First-principles data

compound  space group  case  theory  remark  result
Ag12AlSiSb2  Fmm2  -  PET-MAD-S 1.6 (machine-learned potential)  -  compression modulus 89 GPa
titanium molybdenum telluride TiMoTe4  C2/m  -  PET-MAD-S 1.6 (machine-learned potential)  doubtful: it includes the strain energy of another functional's geometry  E_f -0.5 eV atom⁻¹
lanthanum aluminum oxide  I4/mcm  (100) slab, 8.1 Å film  SevenNet-0 (machine-learned potential)  -  surface energy γ 1.2 J m-2
intermetallic Mg3Ag4In  R-3m  Au_Ag (14-fold site), 1 in 16  PBEsol  -  length of lattice vector a 4.660 angstrom; c 22.90 angstrom; avg. dopant–NN distance (14 neighbors) 3.034 angstrom; relative change in volume per atom -0.099 %
W2MoS5Te  Cm  neutral V_S (site 1 of 5), 27-atom cell  r²SCAN  -  calculated largest gap near EF 0.455 eV; calculated electronic gap between occupied and empty levels 0.455 eV
LaYGeI2  R3m  sheet, 2 layers  PBE+D3(BJ)  doubtful: the gap is so narrow that the bands may be crossed or inverted  calculated direct gap Eg,dir 0.246 eV
Si6C5Ge  Pmm2  -  r²SCAN  -  length of lattice vector a 3.123 angstrom; length of lattice vector b 9.830 angstrom; c 4.544 angstrom
ilmenite CdSnO3  R-3  -  PBEsol  -  volume per atom 13 Å³/atom
intermetallic TiNiCd  P-62m  -  MACE-MPA-0 (machine-learned potential)  -  E_f -0.1 eV atom⁻¹
Na3LiInVO6  P1  -  PET-OMAD-S+D3(BJ) (machine-learned potential)  -  compression modulus 46 GPa
Si3As4  P31c  -  PBEsol  -  length of lattice vector a 10.04 angstrom; c 7.277 angstrom
CaF2-type nickel disilicide  -  (111) slab, 15.6 Å film  PBE  -  average DOS within approximately ±0.2 eV of the Fermi level 0.318 states/eV per atom